DFT results

## dissociation of adsorbed Si(CH3)2(N(C(CH3)(NCH3))(CH3)) into adsorbed Me-amd and adsorbed Si(CH3)2 on Co(0001), Me-amd: N,N'-dimethylacetamidinate
rev-vdW-DF2 results
TS N···Si distance (bond cleavage): 2.44 Å
rigid-slab imaginary frequency at the first-order saddle point, given as a positive number: 133 cm⁻¹
q_ads(TS), net Bader charge: -0.15 e
E_ZPE(TS) − E_ZPE(IS): -0.04 eV